{"compound": "Si-doped orthorhombic Pbcn Hf0.5Zr0.5O2 with 3.12% of cation sites doped", "system": "no applied stress, one SQS realization with cell contents Zr16Hf15SiO64", "method": "r2SCAN meta-GGA", "remark": "not checked against measurements", "pseudocubic lattice parameter, shortest axis [Å]": 4.929, "intermediate pseudocubic lattice constant [Å]": 5.198, "largest of the three pseudocubic cell lengths [Å]": 5.695}